We ran LAK on ε-Cu3Sn (space group Pmmn, No. 59) (r2SCAN-optimized geometry with lattice parameters a < c < b) and found that its (ρ₀λ)_a, constant mean free path is 9.54 ×10⁻¹⁶ Ω m², its (ρ₀λ)_b, constant mean free path is 9.36 ×10⁻¹⁶ Ω m², its c-axis ρ₀λ figure of merit in the constant-mean-free-path approximation is 10.4 ×10⁻¹⁶ Ω m² and its ratio λ/⟨σ⟩ of mean free path to direction-averaged conductivity (constant λ) is 9.73 ×10⁻¹⁶ Ω m².

When L12 TaIr3 (space group Pm-3m) is calculated with r2SCAN + SOC (remark: not checked against measurements), the product of bulk resistivity and electron mean free path, ρ₀λ, for constant mean free path is 14.5 ×10⁻¹⁶ Ω m².

We ran LAK on In2 La1 Rh1 (space group Cmcm, No. 63) (r2SCAN-optimized geometry with lattice parameters a < c < b) and found that its (ρ₀λ)_a, constant mean free path is 22.5 ×10⁻¹⁶ Ω m², its (ρ₀λ)_b, constant mean free path is 22.3 ×10⁻¹⁶ Ω m², its c-axis ρ₀λ figure of merit in the constant-mean-free-path approximation is 17.2 ×10⁻¹⁶ Ω m² and its ratio λ/⟨σ⟩ of mean free path to direction-averaged conductivity (constant λ) is 20.4 ×10⁻¹⁶ Ω m².

When Ag2 Cd1 Mg1 (space group Fm-3m, No. 225) is calculated with HSE06 hybrid DFT (remark: not checked against measurements), the product of bulk resistivity and electron mean free path, ρ₀λ, for constant mean free path is 9.33 ×10⁻¹⁶ Ω m².

When CaZn2 (space group Imma) (r2SCAN structure, axes a < b < c) is calculated with HSE06 hybrid DFT, the (ρ₀λ)_a, constant mean free path is 13.6 ×10⁻¹⁶ Ω m², the (ρ₀λ)_b, constant mean free path is 16.4 ×10⁻¹⁶ Ω m², the c-axis ρ₀λ figure of merit in the constant-mean-free-path approximation is 14.4 ×10⁻¹⁶ Ω m² and the ratio λ/⟨σ⟩ of mean free path to direction-averaged conductivity (constant λ) is 14.7 ×10⁻¹⁶ Ω m².

When Zr3Al (space group Pm-3m) is calculated with r2SCAN meta-GGA (remark: not checked against measurements), the product of bulk resistivity and electron mean free path, ρ₀λ, for constant mean free path is 14.6 ×10⁻¹⁶ Ω m².

We ran DFT (PBEsol) on As1 Ca1 Pt1 (space group I41md, No. 109) (r2SCAN-optimized geometry) and found that its (ρ₀λ)_a, constant mean free path is 19.2 ×10⁻¹⁶ Ω m², its c-axis ρ₀λ figure of merit in the constant-mean-free-path approximation is 47.6 ×10⁻¹⁶ Ω m² and its ratio λ/⟨σ⟩ of mean free path to direction-averaged conductivity (constant λ) is 24.0 ×10⁻¹⁶ Ω m².

When rock-salt LuTe (space group Fm-3m, No. 225) (r2SCAN-optimized geometry) is calculated with LAK (remark: without dispersion, so weakly bound layers or chains may lie too far apart; the lattice has imaginary phonons at 295 K in one or more functionals), the product of bulk resistivity and electron mean free path, ρ₀λ, for constant mean free path is 11.5 ×10⁻¹⁶ Ω m².

When AlB2-type ScB2 (space group P6/mmm, No. 191) (r2SCAN-optimized geometry) is calculated with DFT (PBEsol), the (ρ₀λ)_a, constant mean free path is 9.28 ×10⁻¹⁶ Ω m², the c-axis ρ₀λ figure of merit in the constant-mean-free-path approximation is 11.1 ×10⁻¹⁶ Ω m² and the ratio λ/⟨σ⟩ of mean free path to direction-averaged conductivity (constant λ) is 9.81 ×10⁻¹⁶ Ω m².

When Hf2Ga (space group I4/mcm) (r2SCAN structure) is calculated with LAK, the (ρ₀λ)_a, constant mean free path is 15.9 ×10⁻¹⁶ Ω m², the c-axis ρ₀λ figure of merit in the constant-mean-free-path approximation is 8.07 ×10⁻¹⁶ Ω m² and the ratio λ/⟨σ⟩ of mean free path to direction-averaged conductivity (constant λ) is 12.0 ×10⁻¹⁶ Ω m².

When Heusler AgAuZn2 is calculated with DFT (PBEsol) (remark: not checked against measurements), the product of bulk resistivity and electron mean free path, ρ₀λ, for constant mean free path is 8.38 ×10⁻¹⁶ Ω m².

When C15 ZrMo2 (space group Fd-3m) (r2SCAN structure) is calculated with DFT (PBEsol), the product of bulk resistivity and electron mean free path, ρ₀λ, for constant mean free path is 11.8 ×10⁻¹⁶ Ω m².

We ran HSE06 hybrid DFT on L12 TiPd3 (r2SCAN-optimized geometry) and found that its product of bulk resistivity and electron mean free path, ρ₀λ, for constant mean free path is 31.6 ×10⁻¹⁶ Ω m².

We ran r2SCAN meta-GGA on Ba1 Cd4 Pt2 (space group P42/mnm, No. 136) (r2SCAN-optimized geometry) and found that its (ρ₀λ)_a, constant mean free path is 21.0 ×10⁻¹⁶ Ω m², its c-axis ρ₀λ figure of merit in the constant-mean-free-path approximation is 13.3 ×10⁻¹⁶ Ω m² and its ratio λ/⟨σ⟩ of mean free path to direction-averaged conductivity (constant λ) is 17.6 ×10⁻¹⁶ Ω m².

We ran DFT (PBEsol) on Ba2 Nb5 O9 (space group P4/mmm, No. 123) (r2SCAN-optimized geometry) and found that its (ρ₀λ)_a, constant mean free path is 20.5 ×10⁻¹⁶ Ω m², its c-axis ρ₀λ figure of merit in the constant-mean-free-path approximation is 120 ×10⁻¹⁶ Ω m² and its ratio λ/⟨σ⟩ of mean free path to direction-averaged conductivity (constant λ) is 28.4 ×10⁻¹⁶ Ω m².

When rock-salt YBi (space group Fm-3m) (r2SCAN structure) is calculated with DFT (PBEsol) (remark: without dispersion, so weakly bound layers or chains may lie too far apart), the product of bulk resistivity and electron mean free path, ρ₀λ, for constant mean free path is 56.7 ×10⁻¹⁶ Ω m².

We ran r2SCAN + SOC on Ge1 Li1 (space group I41/amd, No. 141) (r2SCAN-optimized geometry) and found that its (ρ₀λ)_a, constant mean free path is 17.3 ×10⁻¹⁶ Ω m², its c-axis ρ₀λ figure of merit in the constant-mean-free-path approximation is 21.5 ×10⁻¹⁶ Ω m² and its ratio λ/⟨σ⟩ of mean free path to direction-averaged conductivity (constant λ) is 18.5 ×10⁻¹⁶ Ω m².

We ran LAK on WNi4 (space group I4/m) (r2SCAN structure) and found that its (ρ₀λ)_a, constant mean free path is 15.7 ×10⁻¹⁶ Ω m², its c-axis ρ₀λ figure of merit in the constant-mean-free-path approximation is 8.71 ×10⁻¹⁶ Ω m² and its ratio λ/⟨σ⟩ of mean free path to direction-averaged conductivity (constant λ) is 12.4 ×10⁻¹⁶ Ω m².

We ran DFT (PBEsol) on Li2 Mg1 Tl1 (space group Fm-3m, No. 225) (r2SCAN-optimized geometry) and found that its product of bulk resistivity and electron mean free path, ρ₀λ, for constant mean free path is 11.3 ×10⁻¹⁶ Ω m².

When Pd1 Zr1 (space group Cmcm, No. 63) (r2SCAN-optimized geometry with lattice parameters a < c < b) is calculated with r2SCAN meta-GGA (remark: the lattice has imaginary phonons at 295 K in one or more functionals), the (ρ₀λ)_a, constant mean free path is 14.7 ×10⁻¹⁶ Ω m², the (ρ₀λ)_b, constant mean free path is 18.4 ×10⁻¹⁶ Ω m², the c-axis ρ₀λ figure of merit in the constant-mean-free-path approximation is 21.7 ×10⁻¹⁶ Ω m² and the ratio λ/⟨σ⟩ of mean free path to direction-averaged conductivity (constant λ) is 17.8 ×10⁻¹⁶ Ω m².

We ran LAK on Cd1 Ru1 Y4 (space group F-43m, No. 216) (r2SCAN-optimized geometry) and found that its product of bulk resistivity and electron mean free path, ρ₀λ, for constant mean free path is 67.0 ×10⁻¹⁶ Ω m².

We ran HSE06 hybrid DFT on Cu1 P1 Si1 Zr1 (space group P4/nmm, No. 129) (r2SCAN-optimized geometry) and found that its (ρ₀λ)_a, constant mean free path is 26.8 ×10⁻¹⁶ Ω m², its c-axis ρ₀λ figure of merit in the constant-mean-free-path approximation is 67.0 ×10⁻¹⁶ Ω m² and its ratio λ/⟨σ⟩ of mean free path to direction-averaged conductivity (constant λ) is 33.5 ×10⁻¹⁶ Ω m².

We ran RPBE on Ag3 Pt1 (space group Pm-3m, No. 221) (remark: not checked against measurements) and found that its product of bulk resistivity and electron mean free path, ρ₀λ, for constant mean free path is 11.2 ×10⁻¹⁶ Ω m².

When BaCd11 (space group I41/amd) (r2SCAN structure) is calculated with r2SCAN meta-GGA, the (ρ₀λ)_a, constant mean free path is 28.1 ×10⁻¹⁶ Ω m², the c-axis ρ₀λ figure of merit in the constant-mean-free-path approximation is 34.6 ×10⁻¹⁶ Ω m² and the ratio λ/⟨σ⟩ of mean free path to direction-averaged conductivity (constant λ) is 30.0 ×10⁻¹⁶ Ω m².